Computed values

crystal & case & method & remark & result \\
\hline
amorphous Al$_{2}$O$_{3}$ with 7.2 OH per 100 Å² of surface & MoO2Cl2 adsorbed on a full inhibitor layer of octylphosphonic acid (bound by OctPO3H2 → OctPO3H2*; 4.5 per nm²), less one molecule per cell,, 1.11 nm² cell & optB88-vdW//r2SCAN+rVV10 & not checked against measurements; includes a rearrangement of the surface; one patch of a glass that a learned potential made; the reference layer relaxed to a lower form; the slab has a lower form & molecular adsorption energy (negative if bound) -0.94 eV \\
hydroxylated rutile SnO$_{2}$(110) carrying 4.7 terminal OH per nm² and 4.7 bridging OH per nm² & MoF6 adsorbed, 1.29 nm² cell & optB88-vdW//r2SCAN+rVV10 & not checked against measurements; includes a surface proton's move; sensitive to the slab's thickness & molecular adsorption energy (negative if bound) -1.02 eV \\
TiN(111) with θ(O) = 1 at the next N sites and θ(H) = 1/3 on top of the O & reaction O-H* + Hf(MeCp)2Me2 → O-Hf(MeCp)Me2* + MeCpH (Hf(MeCp)2Me2 = dimethylbis(methylcyclopentadienyl)hafnium), 1.62 nm² cell & r2SCAN+rVV10 & not checked against measurements & energy of the separated products relative to the separated reactants -0.84 eV \\
amorphous Si$_{2}$N$_{2}$O surface model with NH$_{2}$, OH and NH groups at respective areal densities of 1.7, 3.4 and 3.4 nm⁻² & reaction O-H* + Ru(PhEt)(Et-chd) → O-Ru(Et-chd)(PhEt·H)* (Ru(PhEt)(Et-chd) = (1-ethyl-1,4-cyclohexadiene)(ethylbenzene)ruthenium), 1.18 nm² cell, gas at 10 Pa & transition-state theory on HSE06-D3(BJ)//r2SCAN+rVV10 & r2SCAN+rVV10 missed its lab check on sticking probabilities; a higher saddle may lie on the way; a lower path may exist; an unconfirmed saddle; crowded by its periodic images; from a constrained structure, not a true saddle; its edge-sharing tetrahedra may be unusually reactive; one patch of a glass that a learned potential made; the slab has a lower form; with estimated vibrations & base-10 logarithm of the unimolecular rate constant from the adsorbed state in s⁻¹ at 250 °C -5.0 \\
clean tantalum (110) surface & reaction HfCl4 → HfCl3* + Cl* at a full inhibitor layer of aniline (bound by aniline → C6H6N* + ½ H2; 2.4 per nm²), 1.23 nm² cell & rev-vdW-DF2//r2SCAN+rVV10 & not checked against measurements & reaction energy to the adsorbed products, relative to the separated reactants -0.62 eV \\
amorphous SiO$_{2}$ with 4.1 OH per 100 Å² of surface & reaction O-[C4H12NSi]* + Mo(NMe2)4 → O-Mo(NMe2)3* + [C4H12NSi]NMe2 (Mo(NMe2)4 = tetrakis(dimethylamido)molybdenum) at a full inhibitor layer of bis(dimethylamino)dimethylsilane (bound by SiMe2(NMe2)2 + H* → SiC4H12N* + C2H7N; 2.1 per nm²), 1.45 nm² cell, gas at 10 Pa & transition-state theory on r2SCAN+rVV10 & not checked against measurements; from a constrained structure, not a true saddle; its electronic state is in doubt; one patch of a glass that a learned potential made; the slab has a lower form; with estimated vibrations & lg(r$_{net}$ / s⁻¹) per site, competing pathways excluded, T = 150 °C -32.4; lg(r$_{net}$ / s⁻¹) per site, competing pathways excluded, T = 250 °C -27.2; lg(r$_{net}$ / s⁻¹) per site, competing pathways excluded, T = 350 °C -23.6 \\
Si$_{0.5}$Ge$_{0.5}$(100)-(2×1) with the dangling bond of each dimer atom saturated by one Cl & reaction PH2(tBu) → PH(tBu)* + H* (PH2(tBu) = (tert-butyl)phosphine), 1.22 nm² cell & r2SCAN+rVV10 & this method missed its lab check on barriers; one random arrangement of the alloy & transition-state energy referenced to the reactants at infinite separation 0.73 eV \\
clean tungsten (110) surface & reaction [C6H5N]H* + HfCp(OMe)3 → [C6H5N]Hf(C5H5)(OMe)2* + MeOH (HfCp(OMe)3 = (cyclopentadienyl)trimethoxohafnium) at a full inhibitor layer of aniline (bound by aniline → C6H6N* + ½ H2; 2.7 per nm²), 1.48 nm² cell, gas at 10 Pa & transition-state theory on r2SCAN+rVV10 & not checked against measurements; with estimated vibrations & Arrhenius activation energy at 250 °C, relative to the adsorbed state 0.67 eV; log10 of the attempt frequency for reaction from the adsorbed state in s⁻¹ at 250 °C 7.1; base-10 logarithm of the unimolecular rate constant from the adsorbed state in s⁻¹ at 250 °C 0.6; log10 of the rate constant of the reverse reaction in s⁻¹ at 250 °C 10.8; base-10 logarithm of the reactive sticking coefficient, 250 °C -10.0 \\
bare Mo(110) & reaction Mo(CO)6 → Mo(CO)6* (between the inhibitors) at a full inhibitor layer of iodoethane (bound by EtI → C2H5* + I*; 2.6 per nm²), less one molecule per cell,, 1.54 nm² cell, gas at 10 Pa & transition-state theory on r2SCAN+rVV10 & not checked against measurements; from a constrained structure, not a true saddle; the inhibitors move aside, over an unknown barrier; the top is only an upper limit; the top may be a constrained point on the way into the layer; with estimated vibrations & log10 of the rate constant of the reverse reaction in s⁻¹ at 250 °C -17.0; base-10 logarithm of the reactive sticking coefficient, 250 °C 0.0 \\
model native oxide of W: a-WO$_{3}$, 4.1 OH nm⁻² & reaction O-H* + Mo(PhEt)2 → O-Mo(PhEt)(PhEt·H)* (Mo(PhEt)2 = bis(ethylbenzene)molybdenum), 1.46 nm² cell & HSE06-D3(BJ)//r2SCAN+rVV10 & r2SCAN+rVV10 missed its lab check on barriers; a lower path may exist; a spin crossing wasn't calculated; an electron probably moves on adsorption; its electronic state is in doubt; one patch of a glass that a learned potential made; the adsorbed molecule is an ion; the path was followed in a higher electronic state & activation barrier relative to the adsorbed state 0.78 eV \\
hydroxyl-covered wurtzite ZnO(0001) (bridging OH coverage 5.6 nm⁻²) & bis(cyclopentadienyl)ruthenium adsorbed, 1.08 nm² cell & transition-state theory on rev-vdW-DF2//r2SCAN+rVV10 & not checked against measurements; the polar slab has an unscreened field & Arrhenius E$_{a}$ for molecular desorption at 250 °C 0.47 eV; log10 of the molecular desorption rate constant in s⁻¹ at 150 °C 10.5; log10 of the molecular desorption rate constant in s⁻¹ at 250 °C 11.6; log10 of the molecular desorption rate constant in s⁻¹ at 350 °C 12.3; log10 of the molecular desorption rate constant in s⁻¹ at 450 °C 12.8 \\
clean ruthenium (0001) surface & reaction Al(iBu)3 → Al(iBu)2* + iBu* (Al(iBu)3 = triisobutylaluminium) at a full inhibitor layer of aniline (bound by aniline → C6H6N* + ½ H2; 1.9 per nm²), less one molecule per cell,, 1.57 nm² cell, gas at 10 Pa & transition-state theory on r2SCAN+rVV10 & not checked against measurements; from a constrained structure, not a true saddle; the product can fall back, so it assumes a further step that takes 1 s; with estimated vibrations & lg(r$_{net}$ / s⁻¹) per site, competing pathways excluded, T = 150 °C 4.2; lg(r$_{net}$ / s⁻¹) per site, competing pathways excluded, T = 250 °C 4.0; lg(r$_{net}$ / s⁻¹) per site, competing pathways excluded, T = 350 °C 3.6 \\
clean copper (111) surface & reaction Ta(NtBu)(NMe2)3 → Ta(NtBu)(NMe2)2* + NMe2* (Ta(NtBu)(NMe2)3 = (tert-butylimido)tris(dimethylamido)tantalum) at a full inhibitor layer of butanethiol (bound by BuSH → C4H9S* + ½ H2; 6.1 per nm²), 1.48 nm² cell & rev-vdW-DF2//r2SCAN+rVV10 & not checked against measurements; a higher saddle may lie on the way; a surface atom is drawn up, over an unknown barrier; from a constrained structure, not a true saddle; includes a rearrangement of the surface & transition-state energy referenced to the reactants at infinite separation 1.63 eV; activation barrier relative to the adsorbed state 2.16 eV; ΔE$_{TS}$, inhibited minus uninhibited surface, each at its best site 2.40 eV \\
clean platinum (111) surface & reaction MoCl5 → MoCl4* + Cl* at a full inhibitor layer of butanal (bound by butanal → C4H7O* + ½ H2; 5.4 per nm²), 1.67 nm² cell & r2SCAN+rVV10 & not checked against measurements; the adsorbed precursor is ionized, so this holds only at about one per cell; the inhibitors move aside, over an unknown barrier; the reference layer relaxed to a lower form & activation barrier relative to the adsorbed state 1.35 eV \\
NH$_{2}$/H-terminated Si(100)-(2×1) (one of each per dimer, all NH$_{2}$ on the same side of the dimer row) & reaction N-H* + Hf(MeCp)2Me(OMe) → N-Hf(MeCp)2Me* + MeOH (Hf(MeCp)2Me(OMe) = methoxo(methyl)bis(methylcyclopentadienyl)hafnium), 1.18 nm² cell, gas at 10 Pa & transition-state theory on r2SCAN+rVV10 & this method missed its lab check on sticking probabilities; a lower path may exist; crowded by its periodic images; with estimated vibrations & lg(r$_{net}$ / s⁻¹) per site, competing pathways excluded, T = 150 °C -8.1; lg(r$_{net}$ / s⁻¹) per site, competing pathways excluded, T = 250 °C -7.4; lg(r$_{net}$ / s⁻¹) per site, competing pathways excluded, T = 350 °C -6.9; lg(r$_{net}$ / s⁻¹) per site, competing pathways excluded, T = 450 °C -6.5 \\
hydroxylated m-ZrO$_{2}$($\bar{1}$11) with 4.5 bridging OH/nm² & MoCl5 adsorbed on a full inhibitor layer of butanal (bound by butanal + H* → C4H9O*; 3.0 per nm²), less one molecule per cell,, 1.33 nm² cell & transition-state theory on rev-vdW-DF2//r2SCAN+rVV10 & not checked against measurements; with estimated vibrations & Arrhenius E$_{a}$ for molecular desorption at 400 °C 1.19 eV; log10 of the molecular desorption rate constant in s⁻¹ at 250 °C 6.2; log10 of the molecular desorption rate constant in s⁻¹ at 400 °C 8.8; log10 of the molecular desorption rate constant in s⁻¹ at 550 °C 10.4 \\
Cu2O(100) with 5.6 bridging OH per nm² (a model of copper's native oxide), carrying the product of O-H* + Mo(MeCp)(CO)2(NO) → O-Mo(CO)2(NO)* + MeCpH & reaction Mo(CO)2(NO)* + H2 → MoH(CO)2(NO)* + H* (with that H on an atom that held the fragment), 1.43 nm² cell & r2SCAN+rVV10 & - & Bader atomic charge of the O atom taking part in the reaction, at the transition state -1.19 e; Bader atomic charge of the Mo atom taking part in the reaction, at the transition state 1.56 e \\
amorphous HfO$_{2}$ with 6.7 OH per 100 Å² of surface & reaction HfCl4 → HfCl3* + Cl* at a full inhibitor layer of pinacolborane (bound by HBpin + H* → BC6H12O2* + H2; 3.3 per nm²), 1.19 nm² cell, gas at 10 Pa & transition-state theory on ωB97M-V//r2SCAN+rVV10 & not checked against measurements; from a constrained structure, not a true saddle; one patch of a glass that a learned potential made; the top may be a constrained point on the way into the layer; with estimated vibrations & base-10 logarithm of the unimolecular rate constant from the adsorbed state in s⁻¹ at 250 °C -18.7 \\
amorphous Si3N4 with 4.3 NH2 and 4.3 NH per nm² & reaction N-H* + Al(iBu)3 → N-Al(iBu)2* + isobutane (Al(iBu)3 = triisobutylaluminium), 2.33 nm² cell, gas at 10 Pa & transition-state theory on rev-vdW-DF2//r2SCAN+rVV10 & this method missed its lab check on sticking probabilities; a lower path may exist; its edge-sharing tetrahedra may be unusually reactive; one patch of a glass that a learned potential made; the slab has a lower form & lg(r$_{net}$ / s⁻¹) per site, competing pathways excluded, T = 150 °C -2.2; lg(r$_{net}$ / s⁻¹) per site, competing pathways excluded, T = 250 °C 0.1; lg(r$_{net}$ / s⁻¹) per site, competing pathways excluded, T = 350 °C -0.3; lg(r$_{net}$ / s⁻¹) per site, competing pathways excluded, T = 450 °C -0.9 \\
Co native oxide surface model: wurtzite CoO(0001), 5.7 OH/nm², all bridging & reaction C4H12NOSi* + H2 → C4H13NOSi + H* at a full inhibitor layer of bis(dimethylamino)dimethylsilane (bound by SiMe2(NMe2)2 + H* → SiC4H12N* + C2H7N; 2.8 per nm²), 1.40 nm² cell & r2SCAN+rVV10 & - & product-state length of the newly formed H–Co bond 1.60 Å \\
bare CoSi2(111), ending in a Si-Co-Si trilayer & reaction MoCl5 → MoCl4* + Cl*, 1.10 nm² cell & rev-vdW-DF2//r2SCAN+rVV10 & r2SCAN+rVV10 missed its lab check on barriers & transition-state energy referenced to the reactants at infinite separation -2.37 eV \\
amorphous Ta$_{2}$O$_{5}$ surface with 4.7 OH per nm², after Ru(cymene)(chd) adsorption via H transfer from O-H* to chd, giving O-Ru(cymene)(chd·H)* & reaction Ru(cymene)(chd·H)* + H2 → RuH(cymene)(chd·H)* + H* (with that H on an atom that held the fragment), 1.27 nm² cell, gas at 10 Pa & transition-state theory on ωB97M-V//r2SCAN+rVV10 & not checked against measurements; a lower path may exist; one patch of a glass that a learned potential made; the slab has a lower form; with estimated vibrations & base-10 logarithm of the unimolecular rate constant from the adsorbed state in s⁻¹ at 250 °C 2.2 \\
bare TaN(100) (cubic, distorted) & reaction Ta(NMe2)5 → Ta(NMe2)4* + NMe2* (Ta(NMe2)5 = pentakis(dimethylamido)tantalum), 1.54 nm² cell & rev-vdW-DF2//r2SCAN+rVV10 & r2SCAN+rVV10 missed its lab check on barriers; a higher saddle may lie on the way; a structure isn't fully relaxed; its electronic state is in doubt; the ideal slab's distortion is peculiar to this cell; the saddle covers only part of the step; the saddle may be that of another motion & transition-state energy referenced to the reactants at infinite separation -2.01 eV; greatest barrier out of a local minimum on the reaction path 1.80 eV \\
Ge(100)-(2×1) with H-Ge-Ge-H surface dimers (one H per dimer atom) & reaction Ge-H* + SiHCl3 → Ge-SiHCl2* + HCl, 1.28 nm² cell, gas at 10 Pa & transition-state theory on r2SCAN+rVV10 & this method missed its lab check on sticking probabilities; with estimated vibrations & lg(r$_{net}$ / s⁻¹) per site, competing pathways excluded, T = 150 °C -16.7; lg(r$_{net}$ / s⁻¹) per site, competing pathways excluded, T = 250 °C -13.4; lg(r$_{net}$ / s⁻¹) per site, competing pathways excluded, T = 350 °C -11.1; lg(r$_{net}$ / s⁻¹) per site, competing pathways excluded, T = 450 °C -9.5 \\
AlN(0001), with NH2 on three in four of the top Al atoms and NH3 on the rest, carrying the product of RuCpEt(CO)2 → Ru(C5H5)Et(CO)* + CO & reaction Ru(C5H5)Et(CO)* + H2 → RuHEt(CO)* + CpH, 1.00 nm² cell, gas at 10 Pa & transition-state theory on HSE06-D3(BJ)//r2SCAN+rVV10 & not checked against measurements; other bonds change too; the polar slab has an unscreened field; the precursor's own reaction is doubtful; with estimated vibrations & lg(r$_{net}$ / s⁻¹) per site, competing pathways excluded, T = 150 °C -8.0; lg(r$_{net}$ / s⁻¹) per site, competing pathways excluded, T = 250 °C -5.9; lg(r$_{net}$ / s⁻¹) per site, competing pathways excluded, T = 350 °C -4.4; lg(r$_{net}$ / s⁻¹) per site, competing pathways excluded, T = 450 °C -3.4 \\
bare Co(0001) & reaction Ru(acac)2(CO)2 → Ru(acac)(CO)2* + acac* (Ru(acac)2(CO)2 = bis(acetylacetonato)dicarbonylruthenium), 1.47 nm² cell & optB88-vdW//r2SCAN+rVV10 & r2SCAN+rVV10 missed its lab check on barriers; a higher saddle may lie on the way; crowded by its periodic images; the adsorbed molecule has a nearly broken bond & activation barrier relative to the adsorbed state 0.81 eV \\